At the HSE06-D3(BJ)//r2SCAN+rVV10 with a ωB97M-V cluster correction level, the etch step (*O)SiF3 + FNO(g) → *ONO + SiF4(g) (FNO breaking the last Si-O back bond; once the site has reacted with 2 HF) on amorphous SiO2 slab carrying 4.1 F atoms per nm² of surface (four-coordinate Si site, Si-F = 1.56/1.57/1.57 Å and Si-O = 1.60 Å in the initial state, 1.60 Å bond dissociates, 1.45 nm² periodic cell) (remark: not checked against measurements; one patch of a glass that a learned potential made; one site of one small amorphous model; the surface is metastable, as it has a lower form) shows an energy of adsorption before reaction (negative = favourable) of -0.34 eV, an E_rxn (non-interacting products minus non-interacting reactants) of 0.34 eV and a reaction energy from separated reactants to adsorbed products of 0.19 eV.

According to RPBE//r2SCAN+rVV10, the reaction N-H* + BEt3 → N-BEt2* + C2H6 (first ligand exchange) on β-Si3N4(0001) with 6.0 NH2 and 6.0 NH per nm² (1.50 nm² cell) (remark: not checked against measurements) has a pre-reaction adsorption energy (negative = energetically favorable) of 0.55 eV, an E_rxn (non-interacting reactants to non-interacting products) of -0.99 eV, a reaction energy from isolated reactants to adsorbed products (before desorption) of -0.86 eV and an energy of desorption of the volatile reaction product of -0.13 eV.

At the HSE06-D3(BJ)//r2SCAN+rVV10 level, the etch step (*Ge)2(*GeH)GeI + I(g) → (*Ge)2GeI2 + *GeH• (I• breaking the Ge-Ge dimer bond) on (2×1)-reconstructed Ge(100) carrying one H on every dimer atom (surface area of 1.28 nm² per cell) (remark: not checked against measurements; its electronic state is in doubt; the radical is already chemically bound; without the halogen atom's spin-orbit coupling) shows an adsorption energy of the reactant in the initial state, negative when bound of -0.79 eV.